With PET-MAD, by classical dynamics, we obtain for rock-salt YSb (Fm-3m) (temperature: 800) a mean CLTE, 300 K to 800 K (MD, universal potential) of 11.3 10⁻⁶/K.